DFT results

With HSE, we obtain for intermetallic MnFe₄Co₂Pt (space group I4/mmm) a magnetic moment per atom of 2.48 μ_B/atom.